Calculated properties

amorphous SiO2 with 4.1 Si-CH3 per nm², band of the Si-C stretch of CH3 bonded to Si (mixed with the motion of the slab's own bonds; 4 modes per cell), supercell cross-section 1.5 nm² by rev-vdW-DF2 (remark: such values missed their lab check in r2SCAN+rVV10; one small patch, and a learned potential made the glass; less sure, as it couples to atoms that were held) -> harmonic band position averaged over modes with intensities as weights 756 cm^-1
diamond cubic Si, defect pair of a substitutional C atom and the Ni interstitial, charge 0, Cs symmetry, local vibrational mode: the highest of 3 found about its light atoms by RPBE at r2SCAN's lattice (remark: further local modes may be missing) -> harmonic vibrational frequency (64-site supercell, single k-point) 614 cm^-1